DFT results

formula & space group & system & method & electron affinity χ [eV] \\
\hline
Li$_{3}$ClI$_{2}$ & Imm2, No. 44 & (100) face, film 8.6 angstroms in thickness & BEEF-vdW & 2.4 \\
AgOF & - & (010)-oriented slab, thickness t ≈ 10 Å (ordered-cell indices), Au substitution at the outermost Ag sites & r²SCAN & 5.9 \\